Simulation summary

crystal	symmetry	case	theory	remark	result
Ba5Ta4O15 (0001) [P-3m1] grown on Ba5Nb4O15 (0001) [P-3m1]	-	-	r2SCAN+rVV10	-	work of separation 1.71 J/m²; shortest distance across 2.73 Å; interface dipole -0.194 eV
RbF (100) [Fm-3m] grown on Na2S (111) [Fm-3m], coincidence cell 2	-	-	r2SCAN+rVV10	-	work of separation 0.403 J/m²; shortest distance across 2.27 Å; interface dipole -1.03 eV
Hf8Ga4N	P4/mmm	-	DFT-r2SCAN	-	density 12.05 g/cm³; energy above competing phases 189 meV/atom; cohesive energy 5.72 eV/atom; states at Fermi level 0.44 per eV per atom
Ta7C3	P-3, trigonal	partner: Zn(0001)	DFT-r2SCAN	-	work of adhesion to Zn(0001) by r2SCAN 3.32 J/m²
BaMoO3 (100) [Pm-3m] grown on ZrB2 (11-20) [P6/mmm]	-	-	r2SCAN+rVV10	-	work of separation 2.97 J/m²; shortest distance across 2.10 Å; contact potential -0.923 eV
V2SiO4(111) slab	Fd-3m, cubic	-	DFT-r2SCAN	-	adsorption energy of O by the try's functional -2.43 eV
CsRb2LuNb2O8	P-3m1, trigonal	-	DFT-r2SCAN	-	bulk modulus 47 GPa
monolayer arsenene on NbS2	-	-	r2SCAN+rVV10 with HSE06 band edges	this method failed a lab check: a barrier's change between two contacts, against spectra	electron barrier 1.88 eV; hole barrier 0.223 eV